r²SCAN molecular dynamics predicts that the recoil ejection of SiF3 from the surface of initially bare Si(100), with buckled dimers (p(2×2)), then modified (added F: 16.9 per nm²) (kick along the outward normal to the group SiF3 as a whole, which has 1 Si-Si bond to the surface and whose Si lies 0.67 Å below the highest atom, 1.18 nm² cell at 0 K, one trajectory after a recoil of 4.183 eV) has a normal component of the SiF3 kinetic energy after 16.99 fs of 3.44 eV, a normal component of the SiF3 kinetic energy after 39.57 fs of 2.16 eV, a normal component of the SiF3 kinetic energy after 62.45 fs of 1.23 eV and a normal component of the SiF3 kinetic energy after 98.41 fs of 0.58 eV.